{"compound": "oxygen interstitial in a-Ga₂O₃", "system": "at a site where it relaxes in charge state 0 to a peroxide ion, with O–Ga bonds of 1.95 and 2.10 Å on one O and 1.93 and 2.01 Å on the other", "method": "HSE06 (relaxed in HSE06)", "remark": "a learned potential made the glass; not checked against measurements, and a related check on crystals missed; one site in one model", "E_c − ε(0/-) [eV]": 1.62, "E_c − ε(-/2-) [eV]": 1.61, "ε(0/2-) − E_v [eV]": 2.02, "ε(0/-) − E_v [eV]": 2.02, "ε(-/2-) − E_v [eV]": 2.03}
{"compound": "bare (1̄11) surface of monoclinic HfO₂", "system": "F atom (bonded to Mo; F-Mo 1.82 Å; one of 2 alike) of intact adsorbed MoF6, surface concentration Γ = 0.76 nm⁻²", "method": "HSE06 ΔSCF on r2SCAN+rVV10 geometries", "remark": "not checked against measurements; at best metastable, as a reacted form is lower; less sure, as electrons probably drifted into a level that the hole pulls down", "ΔE_B(F 1s) relative to Mo-bonded F in MoF₆ gas [eV]": -2.14}
{"compound": "zinc-blende BP", "space_group": "F-43m", "system": "Cr on B's site, charge +1, 2 unpaired electrons, no free-carrier scattering, 1e20 defects/cm³", "method": "PBEsol (partly with r2SCAN force constants) + T-matrix and Boltzmann transport", "remark": "the same calculation in r2SCAN missed its lab check on dopants that give free carriers; leaves out scattering by the defect's spin or reorientation; from a small supercell, whose images affect the defect strongly", "mean phonon relaxation rate due to defect scattering at 1.5 THz [ns⁻¹]": 0.28, "mean phonon relaxation rate due to defect scattering at 2 THz [ns⁻¹]": 1.1, "mean phonon relaxation rate due to defect scattering at 3 THz [ns⁻¹]": 20, "mean phonon relaxation rate due to defect scattering at 4 THz [ns⁻¹]": 360, "mean phonon relaxation rate due to defect scattering at 6 THz [ns⁻¹]": 130, "mean phonon relaxation rate due to defect scattering at 8 THz [ns⁻¹]": 150}
{"compound": "loss of one H atom from adsorbed CH₃C(CH₂)NH to the Ni/Si-terminated NiSi(111) surface, leaving CH₃C(CH₂)N* and H*", "method": "optB88-vdW//rev-vdW-DF2", "remark": "not checked against measurements", "ΔE of reaction with adsorbates at infinite separation [eV]": -0.12}
{"compound": "bare, unpassivated amorphous InGaZnO₄", "system": "surface Ga atom (bonded to 3 O, and to Co of the adsorbate; 1.9 Å below the adsorbate-free surface's top heavy atom) beside intact adsorbed CoCp(CO)2, surface concentration Γ = 0.86 nm⁻²", "method": "HSE06 ΔSCF on r2SCAN+rVV10 geometries", "remark": "its lab check passed, but had no case like this; one small patch, and a learned potential made the glass; a bond of the surface opens", "ΔE_B(Ga 2p3/2) relative to the substrate line [eV]": -0.50}
{"compound": "gaseous PdO2", "system": "name: palladium dioxide", "method": "r2SCAN-D4//ωB97X-D3(BJ)", "remark": "not checked against measurements; a ground state's spin is unsure; not a one-electron transition, so may not be a spectrum's first strong band", "EA_v [eV]": 2.97}
{"compound": "one Cd atom on free-standing monolayer 1H-MoSe2 with one Mo vacancy", "method": "r2SCAN+rVV10", "remark": "not checked against measurements; the atom falls into the opening, which then holds it; a hop in from further out wasn't calculated; leaving the opening costs more", "permeation barrier across the sheet, referenced to the landing site [eV]": 0.00}
{"compound": "gaseous isopropoxodimethylgallium (GaMe2(OiPr))", "system": "C atom (bonded to H, O and 2 C), isolated molecule", "method": "r2SCAN on r2SCAN+rVV10 geometries", "ground-state QTAIM charge of C [e]": 0.56, "atoms-in-molecules (AIM) charge on C with the core vacancy present and its charge counted [e]": -0.55}
{"compound": "α-cristobalite SiO₂(101) terminated by 4.9 non-geminal single silanol groups per nm²", "system": "reaction O-Ru(C5H5)(CO)2* + H2O → O-Ru(OH)(CO)2* + CpH (co-reactant's ligand exchange; following O-H* + RuCpEt(CO)2 → O-Ru(C5H5)(CO)2* + C2H6; the grafted Ru is bonded to one O of the surface), cell cross-section 1.63 nm² parallel to the surface", "method": "transition-state theory on HSE06-D3(BJ)//r2SCAN+rVV10", "remark": "r2SCAN+rVV10 missed its lab check on barriers; the products lie above the transition state", "log10[k(300 °C)/s⁻¹], starting from the adsorbed state": -2.8, "log10[k(400 °C)/s⁻¹], starting from the adsorbed state": -0.4}
{"compound": "tris(N,N'-diisopropylformamidinato)yttrium adsorbed on bare Cu(111)", "system": "molecular adsorption, coverage 0.67 nm⁻²", "method": "r2SCAN+rVV10", "slab deformation energy [eV]": 0.00, "molecular deformation energy on adsorption [eV]": 0.51, "interaction energy of the strained adsorbate and surface in the distortion/interaction analysis [eV]": -2.17, "E_c^nl contribution to E_ads [eV]": -1.40}
{"compound": "Nb₃Cl₈", "space_group": "P3̄m1, #164", "method": "rev-vdW-DF2", "remark": "open d shells are described poorly without a U", "V/N [A^3/atom]": 22}
{"compound": "TaCl adsorbed on the Al-terminated Al₃Ta(110) surface", "method": "r2SCAN+rVV10//rev-vdW-DF2", "remark": "the same calculation in rev-vdW-DF2 missed its lab check", "ΔE_f (vs. Ta(s), HCl(g), H₂(g)) [eV]": -0.28}
{"compound": "MoF₆ adsorbed on a bare RuAl(110) slab", "system": "molecular adsorption, coverage 1.00 nm⁻²", "method": "r2SCAN+rVV10", "remark": "partly dissociated, with a bond stretched by over 18%; at best metastable, as a reacted form is lower in r2SCAN+rVV10", "shortest bond length between an Mo atom of the adsorbate and an Ru atom of the surface [Å]": 2.29, "shortest bond length between an F atom of the adsorbate and an Ru atom of the surface [Å]": 2.25, "shortest bond length between an F atom of the adsorbate and an Al atom of the surface [Å]": 1.81, "largest change in Mo-F bond length on adsorption [Å]": 0.426}
{"compound": "Si2N2O", "space_group": "Cmc21", "system": "Al on Si's site next to a vacancy of O, charge 0, spin 1/2, about C1 symmetry, nucleus: N with 3 Si at 1.71 to 1.74 Å, 1.71 Å from the atom with the most spin, the highest in isotropic coupling's size of 3 such", "method": "r2SCAN on HSE06 geometries", "remark": "this charge is never the stable one; in a test radical the isotropic part was over 25% off the all-electron value", "a_iso(¹⁴N) [MHz]": 24.8, "axial part b of the ¹⁴N hyperfine interaction (A∥ = a_iso + 2b) [MHz]": 3.52}
{"compound": "sapphire (Al₂O₃)", "system": "Sn_Al, charge 0, spin 1/2, about C3 symmetry, nucleus: Al with 6 O at 1.82 to 1.99 Å, 3.19 Å from the atom with the most spin, mean of 3 alike", "method": "r2SCAN on HSE06 geometries", "remark": "this charge is never the stable one", "²⁷Al nuclear quadrupole coupling constant (NQCC) [MHz]": -3.44, "site spin magnetisation (Voronoi-cell integration) [electrons]": 0.000}
{"compound": "neutral Cl loss channel in DEA to gaseous C₂HCl₃ leaving CCl₂CH⁻ as a loosely bound complex", "system": "parent molecule: trichloroethylene", "method": "ωB97M-V//ωB97X-D3(BJ)", "remark": "not checked against measurements", "minimum energy thermochemically required for the reaction at 0 K [eV]": 1.06}